Co3Al2Si in P-3m1, (10-13) surface
functional: DFT-r2SCAN
specific surface energy: 2.24 J/m2

NaCdZn2AlSe5 in P2_12_12_1
functional: DFT-r2SCAN
formation enthalpy: -0.94 eV atom⁻¹